Computed values

[r2SCAN] NaW2O6 (Fm-3m): ratio of the second-greatest to the greatest of the three principal plasma energies = 1, mean ε2 of the transitions between bands from 800 to 2500 nm = 0.3, mean absorption of a small sphere in water from 700 to 1350 nm = 49.2 μm² per μm³, mean absorption of a small sphere in water from 400 to 700 nm = 3.6 μm² per μm³